formula; system; functional; remark; NQCC C_Q for ²H [MHz]; asymmetry ηQ of the quadrupole coupling tensor
amorphous ternary oxide containing indium and zinc in a mole ratio of 1 to 5; "H atom (neighbours Zn at 1.63 Å (which has 3 O), Zn at 1.67 Å (3 O); nearest O at 2.57 and 2.85 Å) at interstitial H (charge -1; as H on metal; nearest metals Zn at 1.6 Å, Zn at 1.7 Å, Zn at 2.9 Å, Zn at 3.2 Å and Zn at 3.2 Å)"; DFT-r2SCAN; "such values missed their lab check, which had only other elements; a learned potential made the glass; usually not the lowest form at this charge; includes a lasting rearrangement of the glass; the sign means little, as η is near 1"; 0.050; 0.94